DFT results

| Compound | Space group | Case | Functional | Result |
|---|---|---|---|---|
| Sr3ZrAl2O9 | No. 164 | Sn_{Al} defect, 1 out of 4 | TASK | density of electronic states g(E) within roughly 0.4 eV on either side of the Fermi level 0.502 states/eV per atom |
| HfSSe | No. 12 | free-standing 2D crystal, 1-layer-thick film | mTASK | VBM depth below vacuum 6.22 eV |